First-principles data

When hexagonal Ba<sub>2</sub>NiSi<sub>3</sub> in P-62m (r²SCAN geometry) is calculated with DFT-PBEsol, the average Fermi velocity is 4.12 ×10⁵ m/s.
We ran DFT-r2SCAN on orthorhombic BiO<sub>4</sub>Re in Cmcm (r2SCAN cell and atomic positions, with b > c > a) and found that its average Fermi velocity is 6.60 ×10⁵ m/s.
When KAu4Sn6 in Fddd (r2SCAN structure, axes a < b < c) is calculated with LAK, the average Fermi velocity is 7.44 ×10⁵ m/s.
We ran DFT-r2SCAN on hexagonal NaTl in P6<sub>3</sub>/mmc (r²SCAN geometry) and found that its average Fermi velocity is 5.55 ×10⁵ m/s.
We ran DFT-PBEsol on δ-Al<sub>3</sub>Ni<sub>2</sub> (r²SCAN geometry) and found that its average Fermi velocity is 7.91 ×10⁵ m/s.
When NaTl-type CdLi in Fd-3m (r²SCAN geometry) is calculated with DFT-PBEsol, the average Fermi velocity is 10.8 ×10⁵ m/s.
We ran r²SCAN+SOC on half-Heusler BiMgNi (r²SCAN geometry) and found that its average Fermi velocity is 6.66 ×10⁵ m/s.
We ran r²SCAN+SOC on tetragonal Ga<sub>10</sub>La<sub>2</sub>Ni in I4/mmm (r²SCAN geometry) and found that its average Fermi velocity is 6.82 ×10⁵ m/s.
We ran r²SCAN+SOC on Pt5CdP in P4/mmm (r2SCAN structure) and found that its average Fermi velocity is 5.27 ×10⁵ m/s.
When cubic Li<sub>3</sub>Pd in Fm-3m (r²SCAN geometry) is calculated with DFT-PBEsol, the average Fermi velocity is 8.34 ×10⁵ m/s.
When cubic AlNi<sub>2</sub>Ta in Fm-3m (r²SCAN geometry) is calculated with r²SCAN+SOC (remark: the lattice has imaginary phonons at 295 K in one or more functionals), the average Fermi velocity is 4.27 ×10⁵ m/s.
We ran DFT-r2SCAN on D022 Al3Ti in I4/mmm (r2SCAN structure) and found that its average Fermi velocity is 5.69 ×10⁵ m/s.
When γ''-NbNi<sub>3</sub> (r²SCAN geometry) is calculated with DFT-PBEsol, the average Fermi velocity is 4.71 ×10⁵ m/s.
We ran DFT-HSE06 on hexagonal LaSnZn in P6<sub>3</sub>/mmc (r²SCAN geometry) and found that its average Fermi velocity is 5.14 ×10⁵ m/s.
When Mo2IrB2 in Pnnm (r2SCAN structure, axes c < a < b) is calculated with r²SCAN+SOC, the average Fermi velocity is 3.12 ×10⁵ m/s.
When orthorhombic AlPd<sub>2</sub>Sr<sub>2</sub> in Fdd2 (r2SCAN-relaxed structure, c < a < b) is calculated with DFT-PBEsol, the average Fermi velocity is 3.67 ×10⁵ m/s.
When Zr2PbC in P63/mmc (r2SCAN structure) is calculated with DFT-r2SCAN, the average Fermi velocity is 6.93 ×10⁵ m/s.
When Nb6Zn7 in R-3m (r2SCAN structure) is calculated with r²SCAN+SOC, the average Fermi velocity is 3.40 ×10⁵ m/s.
We ran LAK on tetragonal InLa<sub>2</sub>Rh<sub>2</sub> in P4/mbm (r²SCAN geometry) and found that its average Fermi velocity is 3.81 ×10⁵ m/s.
We ran DFT-PBEsol on tetragonal Hf<sub>3</sub>Te<sub>2</sub> in I4/mmm (r²SCAN geometry) (remark: without dispersion, so weakly bound layers or chains may lie too far apart) and found that its average Fermi velocity is 4.60 ×10⁵ m/s.
When Li2BaMg2Ge2 in R-3m (r2SCAN structure) is calculated with r²SCAN+SOC (remark: its Fermi surface is small, so slight doping could change this greatly), the average Fermi velocity is 2.78 ×10⁵ m/s.
When CsCl-type CaPd in Pm-3m (r²SCAN geometry) is calculated with LAK, the average Fermi velocity is 8.16 ×10⁵ m/s.
When CHf<sub>2</sub>In MAX phase (r²SCAN geometry) is calculated with r²SCAN+SOC, the average Fermi velocity is 7.18 ×10⁵ m/s.
We ran DFT-r2SCAN on CsCl-type TlY (r²SCAN geometry) and found that its average Fermi velocity is 7.09 ×10⁵ m/s.